Task: estimate the GGA-PBEsol result for AgIn₄AuSn₄ (#5) (on the lattice of CuIn4AuSn4).
Answer: theoretical band gap 0.00 eV

Task: estimate the rev-vdW-DF2 result for fcc thallium metal.
Answer: N(E) within ~0.2 eV of E_F 0.632 states/eV per atom and mean magnitude of the group velocity on the Fermi surface 10.43 10⁵ m/s

Q: What does PBEsol0 give for Ba₂LaTaO₆ (#12) (+2% biaxial strain in the (001) plane, other dimensions held)?
A: The theoretical band gap is 5.69 eV.

Q: What does GGA-PBEsol give for Zn₄S₃O (#8) (-1.2% biaxial strain in the (010) plane)?
A: The reciprocal of the direction-averaged inverse hole effective mass is 0.365 m_0, the strain energy is 2.228 meV per atom and the average in-plane normal stress (+ tensile, − compressive) is -1.668 GPa.

In experiments on BaMoO3 (cubic perovskite, Pm-3m) at ambient pressure, a = 4.04 Å and the density is 7.08 g/cm³ (theoretical density).
Task: estimate the r²SCAN result for BaMoO₃ (#221) (at 20 GPa).
Answer: a-axis length 3.926 Å, volumetric mass density 7.720 g/cm³ and average nearest-neighbor distance 2.126 Å

Q: What does GGA-PBEsol give for Ru₂Ir₅Co₅ (#156)?
A: The E_form is 0.09 eV atom⁻¹.

Q: What does GGA-PBE give for delafossite PdCoO₂ (#166)?
A: The mean magnitude of the group velocity on the Fermi surface is 4.952 10⁵ m/s.

Q: What does GGA-PBEsol give for CuPt-ordered GaAlAs2 (R3m) (at 0.5 GPa)?
A: The theoretical direct gap E_g,dir is 0.643 eV.

Task: estimate the PBE+D3(BJ) result for In3B5N8 (P3m1).
Answer: N(E) within ~0.4 eV of E_F 0.254 states/eV per atom

Task: estimate the PET-OMat-S (machine-learned potential) result for HfZr₂TiO₈ (#82) (+1% uniaxial strain along [001]).
Answer: strain energy 0.860 meV per atom and uniaxial stress σ (positive in tension) 2.360 GPa

Q: What does GW (G₀W₀@PBEsol) give for K₂BiNbO₆ (#225) (on the lattice of K2TaNbO6)?
A: The theoretical band gap is 2.15 eV.

Task: estimate the PET-OMat-S+D3(BJ) (machine-learned potential) result for W₂SSe₃ (#25).
Answer: mean atomic volume 19.4 Å3/atom

Task: estimate the GGA-PBE result for RhCo (Pm-3m).
Answer: mean magnitude of the group velocity on the Fermi surface 3.142 10⁵ m/s, spin polarisation near the Fermi level -76.00 %, maximum spin magnetic moment on a single atom 2.098 μ_B and structural energy difference relative to the P6̄m2 form 115.1 meV per atom

Task: estimate the GGA-PBEsol result for KAuH2O2 (Pm).
Answer: volumetric mass density 5.822 g/cm³, average nearest-neighbor distance 1.440 Å, unit cell dimension b 4.137 Å, c 6.243 Å, ∠(a, c) of the conventional cell 102.3 deg and average distance from the K site to its 8 nearest neighbors 2.739 Å

Q: What does CHGNet 0.3.0 (machine-learned potential) give for GdPt4In (F-43m)?
A: The mean atomic volume is 18.8 Å3/atom.

Q: What does GGA-PBEsol give for CoCuAg₂ (#123)?
A: The E_form is 0.30 eV atom⁻¹.